We ran r2SCAN+rVV10 on tetragonal SrTiO3(001) with a TiO2 top layer, initially bare, after 5.0 HF per nm² are adsorbed (A = 1.21 nm² per surface cell) (remark: a rebuilt layer, which a real surface needn't reach; from a provisional projection) and found that its average ICOHP per intact O–Ti backbond prior to modification, for raised surface O coordinated to 1 added H is -3.51 eV and its mean ICOHP per surviving O–Ti back bond on the modified surface (lifted surface O bonded to 1 of the added H atoms) is -5.16 eV.